(2×1)-reconstructed Si(100) carrying one Cl on every dimer atom, etch step (*Ge)(*Si)SiCl2 + HCl(g) → (*Si)SiCl3 + *GeH (HCl breaking the Si-Ge back bond; once the site has reacted with 1 Cl2; Ge in place of one of the site's Si neighbours), A = 1.18 nm² per surface cell | transition-state theory on rev-vdW-DF2//r2SCAN+rVV10 (remark: r2SCAN+rVV10 missed its lab check on barriers; includes the strain of a crowded layer) | log10 of the reaction rate per free site (s⁻¹) from the gas at 1 Torr and 25 °C -17.9 | log10 of the reaction rate per free site (s⁻¹) from the gas at 1 Torr and 250 °C -9.1 | log10 of the reaction rate per free site (s⁻¹) from the gas at 1 Torr and 600 °C -4.3
α-cristobalite SiO2(101) with 4.9 single silanols per nm², etch step (*O)Si(CH3)3 + HF(g) → *OH + SiF(CH3)3(g) (HF breaking the last Si-O back bond), 1.63 nm² cell | transition-state theory on HSE06-D3(BJ)//r2SCAN+rVV10 with a ωB97M-V cluster correction (remark: r2SCAN+rVV10 missed its lab check on barriers; a lower path may exist) | log10 of the reaction rate per free site in s⁻¹ from the gas phase at 1 Torr and 25 °C -12.9 | log10 of the reaction rate per free site in s⁻¹ from the gas phase at 1 Torr and 250 °C -6.4 | log10 of the reaction rate per free site in s⁻¹ from the gas phase at 1 Torr and 600 °C -2.9 | log base 10 of the per-second reaction rate constant of the adsorbed species at 25 °C -12.0 | log base 10 of the per-second reaction rate constant of the adsorbed species at 250 °C -1.3 | log base 10 of the per-second reaction rate constant of the adsorbed species at 600 °C 4.5
2×1-reconstructed Si0.5Ge0.5(100) surface, one H per dimer atom, etch step (*Ge)2SiF2 + HF(g) → (*Ge)SiF3 + *GeH (HF breaking the Si-Ge back bond; once the site has reacted with 1 HF), initial first coordination shell of one Si: F at 1.60, 1.60 Å and Ge at 2.37, 2.37 Å, in-plane cell area 1.22 nm² | transition-state theory on ωB97M-V//r2SCAN+rVV10 (remark: r2SCAN+rVV10 missed its lab check on barriers; a lower path may exist; one random arrangement of the alloy) | log10 of the reaction rate per free site (s⁻¹) from the gas at 1 Torr and 25 °C -19.0 | log10 of the reaction rate per free site (s⁻¹) from the gas at 1 Torr and 250 °C -9.6 | log10 of the reaction rate per free site (s⁻¹) from the gas at 1 Torr and 600 °C -4.5 | log10 of the kinetic constant in s⁻¹ for the adsorbed molecule passing over the barrier at 25 °C -13.8 | log10 of the kinetic constant in s⁻¹ for the adsorbed molecule passing over the barrier at 250 °C -2.7
β-Si3N4(0001) with 6.0 NH2 and 6.0 NH per nm², etch step (*N)2(*NH)Si(OH) + HF(g) → (*N)2(*NH)SiF + H2O(g) (HF replacing OH), 1.50 nm² cell | transition-state theory on HSE06-D3(BJ)//r2SCAN+rVV10 with a ωB97M-V cluster correction (remark: r2SCAN+rVV10 missed its lab check on barriers) | log10 of the reaction rate per free site in s⁻¹ from the gas phase at 1 Torr and 250 °C -8.1 | log10 of the reaction rate per free site in s⁻¹ from the gas phase at 1 Torr and 600 °C -3.9 | log base 10 of the per-second reaction rate constant of the adsorbed species at 25 °C -16.6 | log base 10 of the per-second reaction rate constant of the adsorbed species at 250 °C -4.3 | log base 10 of the per-second reaction rate constant of the adsorbed species at 600 °C 2.2
clean Ge(001)-2×1 with −3.0% in-plane biaxial strain, reaction SiH4(g) → SiH3* + H* (dissociative adsorption) at the two atoms of one dimer (bare Ge and bare Ge), lateral cell area of 2.41 nm² | transition-state theory on rev-vdW-DF2//r2SCAN+rVV10 (remark: r2SCAN+rVV10 missed its lab check on barriers) | log10 of the reaction rate per free site in s⁻¹ from the gas at 1 Torr and 300 °C -1.3 | log10 of the reaction rate per free site in s⁻¹ from the gas at 1 Torr and 400 °C -0.6 | log10 of the reaction rate per free site in s⁻¹ from the gas at 1 Torr and 500 °C -0.1 | log10[k(300 °C)/s⁻¹], starting from the adsorbed state 5.8 | log10[k(400 °C)/s⁻¹], starting from the adsorbed state 6.7 | log10[k(500 °C)/s⁻¹], starting from the adsorbed state 7.4